Computed values

YMg14Mn in P-6m2 by r²SCAN → Y local moment 0.15 μB, Mn local moment 4.38 μB
YAg$_{3}$F$_{7}$ in Cm by r²SCAN → saturation magnetisation μ_0M_s 0.070 T, P(E$_{F}$) -100 %
Na$_{2}$ZnGe$_{2}$Se$_{6}$ in I4/mcm by r2SCAN+rVV10 → bulk modulus K 22 GPa
Zr$_{2}$RhIn in P4/mmm by r²SCAN → unscreened Drude plasma energy 3.68 eV, lowest principal unscreened plasma frequency 3.58 eV, energy of the lowest-lying plasmon 12.63 eV, solar absorptance at zero transmittance 44 %, visible transmittance T$_{vis}$ at a film thickness of 10 nm 25 %, energy width ΔE of the hyperbolic window 0.00 eV